Computed values

Compound, Symmetry, Method, Result
TiWCAs, P63mc, DFT (LDA), formation energy -0.6 eV/atom
GaTi2C, R-3m, MS-PBEl, density of states within about 0.2 eV of the Fermi level 0.324 states/eV per atom; mean Fermi velocity 4.603 10⁵ m/s